Calculated properties

At the DFT (PBEsol) level, MgNi2Pd9Te2 (P4mm) (remark: the magnetic order is undecided) shows a largest site-resolved magnetic moment of 0.88 Bohr magnetons, a μ_0M_s of 0.12 T, an absolute spin polarisation at the Fermi level of 45 % and a ferromagnetic stabilization energy relative to the lowest competing magnetic order of 1 meV per magnetic atom.

At the r2SCAN+U level, CoFeSc2GaO7 (P63mc) shows a heat of formation of -2.64 eV per atom.

At the DFT (r2SCAN) level, CoGe7 (P-3m1) shows a net magnetic moment μ of 0.00 μB/atom.

According to DFT (r2SCAN), WB2O5 (P2_1/c) has a volumetric mass density of 7.40 g cm⁻³, an energy relative to competing phases of 248 meV atom⁻¹ and a cohesive energy per atom of 6.42 eV per atom.